DFT results

When a Cl-on-O substitution in RbTmO2 in R-3m is calculated with r2SCAN with HSE06 band edges (remark: further charges may be stable; 4f levels left out), the ε(+1/0) − Ev is 5.12 eV.

When Mg2Ag8Au in C2/m is calculated with r2SCAN meta-GGA, the Au quadrupolar coupling constant CQ (absolute value) is 46.7 MHz and the highest-frequency Au NQR line is 23.4 MHz.

We ran r2SCAN + SOC on LaFe9Si4 in I4/mcm and found that its orbital moment per La atom (M ∥ c) is -0.018 μ_B, its orbital moment per Si atom (M ∥ c) is -0.002 μ_B, its orbital moment of La for a-axis magnetisation is -0.016 μ_B and its orbital moment of Si for a-axis magnetisation is -0.003 μ_B.

We ran r2SCAN meta-GGA on Li2NbO3 in P-1 and found that its average net Bader charge per Li atom is 0.90 e, its average net Bader charge per Nb atom is 2.37 e and its average net Bader charge per O atom is -1.39 e.

When Pb2Bi2Se5 in P-3m1 is calculated with HSE06 + SOC, the intrinsic Seebeck coefficient along the a axis at 600 K is -57 μV K⁻¹ and the intrinsic Seebeck coefficient along the a axis at 900 K is -17 μV K⁻¹.

We ran r2SCAN + SOC on valence-band holes in Bi2TeI in R-3m (remark: The undoped crystal's own electrons and holes change the coefficient by 10 μV/K or more up to 10²⁰ per cm³ at 300 K, up to 10²⁰ at 600 K and up to 10²¹ at 900 K, and the second set's often at heavier doping and lower temperature too. Those values, of which some even have their sign reversed, hang on the overlap, and on giving electrons and holes the same relaxation time. r2SCAN can close a real gap. HSE06 gives these bands no gap) and found that its Seebeck coefficient (1e+18 cm⁻³ doping, 600 K) is -5 μV K⁻¹.

We ran r2SCAN meta-GGA on LiPb(CO3)2 in R-3 and found that its energy above hull (E_hull) is 49 meV atom⁻¹, its E_coh is 5.18 eV per atom, its ρ is 5.04 g/cm3 and its heat of formation with spin-orbit effects included is -1.479 eV per atom.

We ran r2SCAN+U+rVV10 shifted to the HSE06 gap on Rb2InCrBr6 in Fm-3m and found that its index of refraction n for 589 nm light is 0.76.

When Ba2BN2F in Pnma (T = 300 K) is calculated with r2SCAN meta-GGA, the lattice thermal conductivity is 2.0 W/m-K, the κL (isotopically pure) is 2.1 W/m-K, the lattice thermal conductivity at a grain size of 100 nm is 1.6 W/m-K, the lattice component of thermal diffusivity is 1.2 mm²/s and the anharmonic phonon linewidth as a percentage of phonon frequency (weighted by heat capacity) is 3.0.

We ran r2SCAN with HSE06 band edges on a Nb-on-Cu antisite defect in CuNb3O8 in P21/c and found that its zero-phonon energy for hole capture at a centre of charge +3 is 1.07 eV.

When Zr3MnN in Cmcm is calculated with r2SCAN + SOC, the MAE per unit volume is 0.12 MJ/m³ and the magnetic anisotropy ΔE is 0.067 meV per magnetic atom.

We ran HSE06 + SOC on valence-band holes in Ba2LaAuO6 in Fm-3m and found that its Seebeck coefficient (1e+18 cm⁻³ doping, 900 K) is 884 μV K⁻¹, its Seebeck coefficient (1e+19 cm⁻³ doping, 900 K) is 686 μV K⁻¹, its Seebeck coefficient (1e+20 cm⁻³ doping, 900 K) is 488 μV K⁻¹ and its Seebeck coefficient (1e+21 cm⁻³ doping, 900 K) is 294 μV K⁻¹.